Calculated properties

* 1T-platinum(IV) sulfide (P-3m1, #164), +2.25% shear strain between [1-100] and [0001]: r2SCAN+D3(BJ)-ATM E_strain 0.578 meV/atom, stress in shear 0.421 GPa
* MnFeGe (Pmmn), +0.8% biaxial strain in the (001) plane: MACE-MPA-0 (machine-learned potential) E_strain 1.295 meV/atom, average of the two in-plane principal stresses (tension taken as positive) 1.915 GPa
* PbTiAs2O8 (C2/m), +1.5% biaxial strain in the (010) plane: DFT (r2SCAN) E_strain 1.533 meV/atom, average of the two in-plane principal stresses (tension taken as positive) 1.448 GPa
* RhNi2Cu2Al5 (P4mm), +1% biaxial strain in the (001) plane: DFT-PBEsol (remark: doubtful) E_strain 1.327 meV/atom